AM05 run on tetragonal Ni3Pd (space group P4/mmm, tetragonal), -3.6% uniaxial strain along [110] finished: N(E) within ~0.2 eV of EF = 1.814 states/eV per atom, spin polarization near the Fermi level = -78.34 %, largest on-site spin moment = 0.702 μB
PBE run on tetragonal IrAl2 (space group P4/mmm, tetragonal) finished: N(E) within ~0.2 eV of EF = 0.330 states/eV per atom
PBE run on tetragonal AlCoAg (space group I4mm, tetragonal), +4.5% biaxial strain in the (001) plane, other dimensions held finished: N(E) within ~0.2 eV of EF = 0.525 states/eV per atom
PBE run on tetragonal Ni2BaPAs (space group P4mm, tetragonal), -0.8% uniaxial strain along [110] finished: N(E) within ~0.2 eV of EF = 0.788 states/eV per atom, spin polarization near the Fermi level = -44.95 %, largest on-site spin moment = 0.224 μB, strain energy = 0.259 meV/atom, uniaxial normal stress (compression negative) = -0.493 GPa
PBE run on tetragonal Y2MgGe2 (space group P4/mbm, tetragonal) finished: N(E) within ~0.2 eV of EF = 0.287 states/eV per atom
MS2 run on orthorhombic ordered ZnSe0.5Te0.5 (space group Amm2, orthorhombic) finished: N(E) within ~0.2 eV of EF = 0.237 states/eV per atom, Fermi-surface average of vF = 5.289 10⁵ m/s
r²SCAN run on orthorhombic WTiO5 (space group Amm2, orthorhombic), +1.2% biaxial strain in the (001) plane (remark: doubtful) finished: N(E) within ~0.2 eV of EF = 0.053 states/eV per atom
LDA run on trigonal GaCdCuO3 (space group P3m1, trigonal), at 12 GPa (remark: doubtful: the average over energy may be far from the value at the Fermi level itself, and can even change the other way) finished: N(E) within ~0.2 eV of EF = 0.628 states/eV per atom
PBEsol run on δ′-niobium(III) nitride (space group P63/mmc, hexagonal) finished: N(E) within ~0.2 eV of EF = 0.200 states/eV per atom, Fermi-surface average of vF = 4.800 10⁵ m/s
LAK run on monoclinic Sn2NiCu5 (space group Pm, monoclinic), +1.6% uniaxial strain along [001] finished: N(E) within ~0.2 eV of EF = 0.335 states/eV per atom
PBEsol run on TiCo (space group Pm-3m), -3% biaxial strain in the (001) plane (remark: not the ground state) finished: N(E) within ~0.2 eV of EF = 1.155 states/eV per atom, Fermi-surface average of vF = 3.271 10⁵ m/s, spin polarization near the Fermi level = 14.61 %, largest on-site spin moment = 0.436 μB, average of the two in-plane principal stresses (tension taken as positive) = -4.287 GPa
PBEsol run on tetragonal NbHfO4 (space group P-4m2, tetragonal), +1.5% uniaxial strain along [100] finished: N(E) within ~0.2 eV of EF = 0.649 states/eV per atom, strain energy = 2.006 meV/atom, uniaxial normal stress (compression negative) = 4.326 GPa
PBEsol run on B2 MgY (space group Pm-3m) finished: N(E) within ~0.2 eV of EF = 1.260 states/eV per atom, Fermi-surface average of vF = 3.015 10⁵ m/s
PBE run on tetragonal ordered ZrIn1.5Al1.5 (space group P-4m2, tetragonal), +3% uniaxial strain along [001], other dimensions held finished: N(E) within ~0.2 eV of EF = 0.539 states/eV per atom, strain energy = 5.101 meV/atom, uniaxial normal stress (compression negative) = 3.019 GPa
revPBE run on Pd2CoNiGe2Si2 (space group Pm) finished: N(E) within ~0.2 eV of EF = 0.292 states/eV per atom
PBEsol+D3 run on cubic AlTlMg2 (space group F-43m, cubic) finished: N(E) within ~0.2 eV of EF = 0.425 states/eV per atom
PBE run on β1-SiNi3 (remark: doubtful) finished: N(E) within ~0.2 eV of EF = 0.458 states/eV per atom
TPSS run on tetragonal Pb2CdCuO4 (space group P4mm, tetragonal) finished: N(E) within ~0.2 eV of EF = 0.242 states/eV per atom
WC run on Pt4SiPb3 (space group Pm) finished: N(E) within ~0.2 eV of EF = 0.385 states/eV per atom
r²SCAN+SOC run on hexagonal ordered NiAs0.5Sb0.5 (space group P-6m2, hexagonal), at 2 GPa finished: N(E) within ~0.2 eV of EF = 0.432 states/eV per atom, Fermi-surface average of vF = 6.315 10⁵ m/s
PBE run on cubic ordered Cs0.75Rb0.25 (space group Fm-3m, cubic), +2% biaxial strain in the (111) plane finished: N(E) within ~0.2 eV of EF = 1.091 states/eV per atom, Fermi-surface average of vF = 4.538 10⁵ m/s
PBEsol run on hexagonal tungsten mononitride (space group P-6m2, hexagonal), +1.8% shear strain between [11-20] and [0001] finished: N(E) within ~0.2 eV of EF = 0.496 states/eV per atom, Fermi-surface average of vF = 7.227 10⁵ m/s, strain energy = 1.272 meV/atom, σ_shear = 2.244 GPa
LDA run on tetragonal InPd5As (space group P4/mmm, tetragonal), -1.5% biaxial strain in the (001) plane finished: N(E) within ~0.2 eV of EF = 0.146 states/eV per atom
SCAN run on Ni2In-type dicobalt germanide, at 20 GPa finished: N(E) within ~0.2 eV of EF = 0.772 states/eV per atom
PBE+D3 run on trigonal GaAgSeTe (space group P3m1, trigonal), -2.4% uniaxial strain along [0001], other dimensions held finished: N(E) within ~0.2 eV of EF = 0.346 states/eV per atom, Fermi-surface average of vF = 6.470 10⁵ m/s
SCAN run on Hf3TiN4 (space group Pmm2) (remark: doubtful) finished: N(E) within ~0.2 eV of EF = 0.276 states/eV per atom
LDA run on cubic CuLa (space group Pm-3m, cubic) finished: N(E) within ~0.2 eV of EF = 1.033 states/eV per atom, Fermi-surface average of vF = 4.782 10⁵ m/s
LAK run on Ba2ZrTaO6 (space group P4/mmm), +2% uniaxial strain along [100] finished: N(E) within ~0.2 eV of EF = 0.206 states/eV per atom
vdW-DF-C09 run on monoclinic niobium diarsenide (space group C2/m, monoclinic), +1.5% shear strain between [010] and [100] (remark: doubtful) finished: N(E) within ~0.2 eV of EF = 0.092 states/eV per atom
WC run on Co3Pd (space group C2/m) finished: N(E) within ~0.2 eV of EF = 0.997 states/eV per atom, spin polarization near the Fermi level = -71.49 %, largest on-site spin moment = 1.774 μB
optB88-vdW run on LaB2 (space group P6/mmm), +3% biaxial strain in the (11-20) plane finished: N(E) within ~0.2 eV of EF = 0.517 states/eV per atom, Fermi-surface average of vF = 5.808 10⁵ m/s, average of the two in-plane principal stresses (tension taken as positive) = 1.086 GPa
r²SCAN run on hexagonal hafnium(III) nitride (space group P63/mmc, hexagonal), -3% biaxial strain in the (0001) plane finished: N(E) within ~0.2 eV of EF = 0.273 states/eV per atom, strain energy = 45.46 meV/atom, average of the two in-plane principal stresses (tension taken as positive) = -21.23 GPa